Simulation summary

Ba2 O6 Sn1 Ti1 (space group Pmm2) was studied in HSE06, where its calculated widest gap in the density of states around EF equals 3.744 eV and its calculated HOMO-LUMO energy gap ΔEHL equals 3.744 eV.